First-principles data

- TaBSe [R-3m, rhombohedral], nanosheet, 2 layers thick: HSEsol calculated VBM–CBM gap 0.0 eV
- InGa3P3As [Cm]: r2SCAN unit-cell edge length a 7.940 Å, cell parameter along the b axis 15.87 Å, c 5.622 Å
- CaIrSn, thin (100)-oriented layer, ~11 Å thick, indexed on the ordered crystal's axes: rVV10 work function φ 3.6 eV
- WMoGeSi3 [Cmcm, orthorhombic], (010) surface plane, 7.9-Å-thick slab: r2SCAN surface energy σ 2.2 J/m2
- Ti3Ir2CuGaAl2 [Amm2], (010) surface, 12.4 Å film: vdW-DF-C09 work function φ 4.2 eV
- TiW2 [Fd-3m, cubic], vanadium on the titanium site, substituted fraction x = 1/8: r2SCAN-L ΔE_sub 1.0 eV
- Ca2LaN2 [R-3m, rhombohedral], (11-20) surface plane, 7.4-Å-thick slab: r2SCAN+SOC surface energy σ 0.8 J/m2
- SnClI [Pnma], neutral Sn vacancy, 24-atom cell: HSE06@PBE calculated energy gap between occupied and unoccupied states 1.682 eV